DFT results

compound & symmetry & case & theory & formation energy E$_{f}$ [eV] \\
\hline
Y3Sc5N8 & Pmm2 & neutral N vacancy (site 1 of 6), 32-atom cell, from the pure elements & DFT-PBEsol & 3.3 \\